orthorhombic Li$_2$PdO$_2$(010) surface (Immm, orthorhombic), film thickness 5.7 Å
functional: GGA-PBEsol
calculated E$_g$ (direct): 1.432 eV

trigonal Ga$_2$AlP$_2$As(11$\bar{2}$0) surface (P3m1, trigonal), film thickness 3.9 Å
functional: PBE0@PBE
calculated band-gap energy: 3.29 eV

tetragonal Mn$_2$Fe$_2$Ni$_7$Pt$_5$ (I$\bar{4}$2m, tetragonal)
functional: PET-OMat-S (machine-learned potential)
V/N: 12.9 Å³ per atom

monoclinic In$_4$Al$_2$As$_3$Sb$_3$ (Cm, monoclinic)
functional: PET-MAD-S 1.6 (machine-learned potential)
ΔH$_f$: -0.31 eV/atom

monoclinic ordered W$_{1.5}$Mo$_{0.5}$TaBP (Pm, monoclinic)
functional: GGA-PBE
ΔH$_f$: -0.35 eV/atom

Ca2TiSnO6 (R3)
functional: GGA-PBEsol
ΔH$_f$: -2.78 eV/atom

monoclinic Ba$_3$PbS$_2$O$_{10}$ (Cm, monoclinic)
functional: GGA-PBE
average distance from Pb to its 3 nearest neighbors: 2.315 angstrom
average distance from Ba to its 3 nearest neighbors: 2.642 angstrom

trigonal In$_2$AlP$_2$As(11$\bar{2}$0) surface (P3m1, trigonal), film thickness 6.2 Å
functional: DFT-LDA
electron affinity (EA): 4.82 eV

TiW6 (C2/m), (110) surface, 13.0 Å film
functional: r²SCAN
density of states N(E) averaged over approximately E$_F$ ± 0.2 eV: 0.665 states/eV per atom

rhombohedral AuScO$_2$ (R$\bar{3}$m, rhombohedral), Pb$_{\mathrm{Sc}}$, on 1 of 7 sublattice sites
functional: GGA-PBEsol
highest spin moment of any atom: 0.094 μ_B

orthorhombic ordered CuSe$_{0.5}$Te$_{0.5}$ (Pmm2, orthorhombic), neutral V$_{\mathrm{Se}}$, 32-atom supercell
functional: r²SCAN
density of states N(E) averaged over approximately E$_F$ ± 0.4 eV: 0.453 states/eV per atom

tetragonal CSi$_7$ (P$\bar{4}$m2, tetragonal), P$_{\mathrm{C}}$, on 1 of 4 sublattice sites
functional: MACE-MPA-0 (machine-learned potential)
ΔE$_{sub}$: -1.66 eV

Ge3Si7 (Imm2)
functional: PET-OMat-S (machine-learned potential)
isotropic shear modulus μ (Hill approximation): 55.43 GPa
Young's modulus E in the Hill approximation: 134.2 GPa

Hf2TaS5Se (P3m1), neutral S vacancy (site 5 of 5), 36-atom cell, from the pure elements
functional: PBE+D3(BJ)
ΔE$_f$: 3.36 eV

elpasolite Cs$_2$NaLaCl$_6$ (Fm$\bar{3}$m, cubic), Ca$_{\mathrm{Na}}$, on 1 of 4 sublattice sites
functional: GGA-PBEsol
remark: doubtful: the moment doesn't fit the electron count, so bands are partly filled on this k-mesh
cell spin magnetic moment: 0.565 μ_B
highest spin moment of any atom: 0.080 μ_B

tetragonal NbP (I4$_1$md, tetragonal), Se$_{\mathrm{P}}$, on 1 of 18 sublattice sites
functional: GGA-PBEsol
ΔE$_{sub}$: 0.48 eV